When Mo$_2$As$_2$O (R-3m, rhombohedral) is calculated with r²SCAN, the volume is 20.0 Å³ per atom.
When Y$_3$AlN$_4$ (P-43m, cubic) is calculated with GGA-PBEsol, the volume is 15.8 Å³ per atom.
We ran PET-OMat-S (machine-learned potential) on NiPd (R-3m) and found that its volume is 13.3 Å³ per atom.
We ran GGA-PBE on Cu$_3$AuCl$_4$ (I4/mmm, tetragonal) and found that its volume is 18.7 Å³ per atom.